Calculated properties

r²SCAN+rVV10 run on amorphous HfO2 with 6.7 OH/nm², reaction [C4H9S]* + HfCpCl3 → Cl* + [C4H9S]Hf(C5H5)Cl2 (HfCpCl3 = trichloro(cyclopentadienyl)hafnium) at a full inhibitor layer of butanethiol (bound by BuSH + OH* → C4H9S* + H2O; 3.3 per nm²), lateral cell area: 1.19 nm² (remark: not checked against measurements; one patch of a glass that a learned potential made) finished: reaction energy to the fully separated products, referenced to the separated reactants = 0.15 eV
rev-vdW-DF2//r²SCAN+rVV10 run on ruthenium (0001) with 100% of its fcc hollows filled by adsorbed H, reaction Hf(NEtMe)4 → C12H31HfN4* + H* (by C-H scission; Hf(NEtMe)4 = tetrakis(ethylmethylamido)hafnium), lateral cell area: 1.01 nm² (remark: not checked against measurements) finished: adsorbed-product state energy with respect to the isolated reactants (with annealing of the surface) = -0.54 eV
optB88-vdW//r²SCAN+rVV10 run on clean TiN(100) surface, reaction Mo(CO)6 → Mo(CO)5* + CO* at a full inhibitor layer of butanal (bound by butanal → C4H7O* + ½ H2; 5.6 per nm²), lateral cell area: 1.78 nm² (remark: not checked against measurements) finished: reaction energy to the adsorbed products, relative to the separated reactants = 1.27 eV
optB88-vdW//r²SCAN+rVV10 run on amorphous SiO2 with 4.1 OH/nm², reaction [C2H3O2]* + Mo(MeCp)(CO)2(NO) → [C2H3O2]Mo(MeCp)(CO)(NO)* + CO (Mo(MeCp)(CO)2(NO) = dicarbonyl(methylcyclopentadienyl)(nitrosyl)molybdenum) at a full inhibitor layer of acetic acid (bound by AcOH + OH* → C2H3O2* + H2O; 3.4 per nm²), lateral cell area: 1.45 nm² (remark: not checked against measurements; one patch of a glass that a learned potential made; the slab has a lower form) finished: reaction energy to the adsorbed products, relative to the separated reactants = 0.43 eV, reaction energy to the fully separated products, referenced to the separated reactants = 0.70 eV